{"formula": "monoclinic W3PtS6Se2", "sg": "C2/m", "xc": "r2SCAN+rVV10", "average W-site bond length (6 nearest neighbors) [Å]": 2.482}
{"formula": "tetragonal MoCo2Pt", "sg": "I4/mmm", "case": "at 5 GPa", "xc": "DFT-r2SCAN", "magnetic moment per atom [μB/atom]": 0.0}
{"formula": "PtAg3", "sg": "Pm-3m", "case": "+2.4% shear strain between [001] and [110]", "xc": "DFT-HSE06", "mean density of states in a window of roughly ±0.2 eV centred on E_F [states/eV per atom]": 0.244, "average Fermi velocity [10⁵ m/s]": 11.52}
{"formula": "rhombohedral In5AsAlP7", "sg": "R3m", "case": "-1% isotropic strain within the (0001) plane", "xc": "DFT-PBEsol", "mean density of states in a window of roughly ±0.4 eV centred on E_F [states/eV per atom]": 0.162, "ΔE vs. the undeformed cell [meV/atom]": 2.405, "mean in-plane normal stress in the tension-positive convention [GPa]": -1.564}
{"formula": "wolframite-type MgWO4", "sg": "P2/c", "case": "-1.5% uniaxial strain along [010]", "xc": "DFT-PBEsol", "ΔE vs. the undeformed cell [meV/atom]": 1.475, "tension-positive uniaxial stress [GPa]": -2.522}
{"formula": "trigonal VHfS2Se2", "sg": "P-3m1", "xc": "rev-vdW-DF2", "volume [Å3/atom]": 21}
{"formula": "trigonal HfZrNi4", "sg": "P-3m1", "xc": "DFT-HSE06", "formation enthalpy [eV atom⁻¹]": -0.3}
{"formula": "orthorhombic Zn2CdSnO4", "sg": "Imm2", "xc": "DFT-PBEsol", "volume [Å3/atom]": 16}
{"formula": "orthorhombic Zr2Co3NiSi4", "sg": "C222", "xc": "SevenNet-l3i5 (machine-learned potential)", "remark": "without LO-TO splitting", "highest Γ-point phonon frequency [cm⁻¹]": 468}
{"formula": "trigonal Pd2PTe3", "sg": "P-3m1", "xc": "rVV10", "computed band gap [eV]": 0.0}
{"formula": "Mg5ZrTa3", "sg": "C2", "xc": "DFT-HSE06", "computed band gap [eV]": 0.0}
{"formula": "tetragonal Cs2FeBrF6", "sg": "I4/mmm", "case": "uniaxial [110] strain of +2.4%, laterally clamped", "xc": "DFT-r2SCAN", "average nearest-neighbor distance [Å]": 2.195, "smallest first-neighbour distance of cesium [Å]": 3.266, "maximum distance from Cs to its first-shell neighbors [Å]": 3.559}